HfGe2 in C2/c, #15, silicon replacing germanium (SiGe) (8-fold site), 1 in every 20 substituted by r²SCAN+D3(BJ)-ATM → density of states within about 0.4 eV of the Fermi energy 0.272 states/eV per atom
In3AlN3As in P3m1 by r2SCAN → density of states within about 0.4 eV of the Fermi energy 0.064 states/eV per atom
Rb2LiCdF6 in Fm-3m, #225, neutral native fluorine interstitial (F_i), supercell size: 40 atoms by HSE06 (remark: doubtful: the average over energy may be far from the value at the Fermi level itself, and can even change the other way) → density of states within about 0.4 eV of the Fermi energy 0.330 states/eV per atom
SnSi4CGe4 in I-4m2 by PBEsol → density of states within about 0.4 eV of the Fermi energy 0.183 states/eV per atom
Mn2CoPd8 in C2/m by r2SCAN → density of states within about 0.4 eV of the Fermi energy 0.617 states/eV per atom, spin polarization near EF -10.97 %, highest spin moment of any atom 4.054 μ_B
Y2PTe in R-3m, neutral Y interstitial, 28-atom cell by HSE12s → density of states within about 0.4 eV of the Fermi energy 0.346 states/eV per atom
Zr5Pb3Te in P63/mcm, Ta substituting for Zr (8-fold site), 1 in 20 by PBEsol → density of states within about 0.4 eV of the Fermi energy 0.525 states/eV per atom
AuGa in Pnma, #62 by GAM → density of states within about 0.4 eV of the Fermi energy 0.275 states/eV per atom
Sc4GeS2 in P2_1/m, #11, neutral germanium vacancy defect (VGe), supercell size: 28 atoms by HSEsol → density of states within about 0.4 eV of the Fermi energy 0.483 states/eV per atom
CaMg6Y in P-6m2, neutral Y-on-Mg antisite (site 1 of 2), 48-atom cell by r²SCAN-L → density of states within about 0.4 eV of the Fermi energy 0.704 states/eV per atom
Zr3Pt2PdZn3 in P31m, #157, aluminum replacing zinc (AlZn), 1 in every 9 substituted by PBEsol → density of states within about 0.4 eV of the Fermi energy 0.614 states/eV per atom
In4Ga2N5As in P1, #1, silicon replacing gallium (SiGa) (4-fold site), 1 in every 4 substituted by PBEsol → density of states within about 0.4 eV of the Fermi energy 0.155 states/eV per atom
La2PdAu3Ge4 in C222, #21, cadmium replacing gold (CdAu) (4-fold site), 1 in every 9 substituted by r2SCAN → density of states within about 0.4 eV of the Fermi energy 0.367 states/eV per atom
BaZnGe in Cmcm, #63 by rev-vdW-DF2 → density of states within about 0.4 eV of the Fermi energy 0.421 states/eV per atom
TiCrC in R3m, neutral Cr vacancy, 36-atom cell by BLYP → density of states within about 0.4 eV of the Fermi energy 0.816 states/eV per atom
Cu2ZnAlSe4 in I-42m, Sn substituting for Al, 1 in 4 by PBEsol → density of states within about 0.4 eV of the Fermi energy 0.433 states/eV per atom
Y8SbTe4Se3 in R-3m, #166, sulfur replacing tellurium (STe) (site 1 of 2), 1 in every 8 substituted by r2SCAN → density of states within about 0.4 eV of the Fermi energy 0.439 states/eV per atom
Ga2Al4N5P in P3m1, #156 by PBEsol → density of states within about 0.4 eV of the Fermi energy 0.088 states/eV per atom
TaNbW2 in P4mm by MS2 → density of states within about 0.4 eV of the Fermi energy 0.698 states/eV per atom
BaAu2Sn in P6_3/mmc, #194, copper replacing gold (CuAu), dopant: Cu, 6.25% by r2SCAN → density of states within about 0.4 eV of the Fermi energy 0.439 states/eV per atom
PtIn2 in Fm-3m, Ge substituting for In, 1 in 16 by r²SCAN+SOC → density of states within about 0.4 eV of the Fermi energy 0.407 states/eV per atom
Mo5Cr3N8 in Pmm2, #25, neutral molybdenum vacancy defect (VMo) (site 3 of 4), supercell size: 32 atoms by PBEsol → density of states within about 0.4 eV of the Fermi energy 0.529 states/eV per atom
LaPdGa5 in P4/mmm, #123 by r²SCAN+SOC → density of states within about 0.4 eV of the Fermi energy 0.391 states/eV per atom
Sr3Rh2Zn in R-3c, #167 by r²SCAN+SOC → density of states within about 0.4 eV of the Fermi energy 0.437 states/eV per atom
TiVSi4 in C2/m by LDA → density of states within about 0.4 eV of the Fermi energy 0.486 states/eV per atom
Ti4Mo in P-1, #2, neutral titanium antisite on the molybdenum site (TiMo), supercell size: 30 atoms by HSE06 → density of states within about 0.4 eV of the Fermi energy 0.848 states/eV per atom
Ni3CuAl4 in Pmmm, #47 by PBEsol → density of states within about 0.4 eV of the Fermi energy 0.338 states/eV per atom
HfZr5TiN7 in Cm, #8 by PBEsol → density of states within about 0.4 eV of the Fermi energy 0.339 states/eV per atom
MoPt2Si2Ge in Pmc21 by r²SCAN+D3(BJ)-ATM+SOC → density of states within about 0.4 eV of the Fermi energy 0.223 states/eV per atom
Pt2AgSn4 in R-3m, #166, aluminum replacing tin (AlSn) (4-fold site), 1 in every 16 substituted by r²SCAN-L → density of states within about 0.4 eV of the Fermi energy 0.361 states/eV per atom
Sr2Au3Sn4Ge in P-4m2, #115, neutral germanium antisite on the gold site (GeAu) (5-fold site), supercell size: 30 atoms by TASK → density of states within about 0.4 eV of the Fermi energy 0.282 states/eV per atom
TiAuZnAl in P2/m, #10 by PBEsol → density of states within about 0.4 eV of the Fermi energy 0.596 states/eV per atom, Hill-averaged shear modulus GH 65.46 GPa, Young's modulus E in the Hill approximation 169.1 GPa, Poisson's ratio (Hill) 0.292, longitudinal sound velocity vl (polycrystalline) 4.941 km/s, transverse sound velocity vt of the polycrystalline aggregate 2.679 km/s